Computed values

B2GP-PLYP-D3(BJ)//ωB97X-D3(BJ) gives the gas-phase dissociative ionization e⁻ + SiMe3Cl → SiMe2Cl⁺ + CH3 + 2 e⁻ (remark: not checked against measurements) a 0 K thermochemical limit for the reaction of 10.54 eV.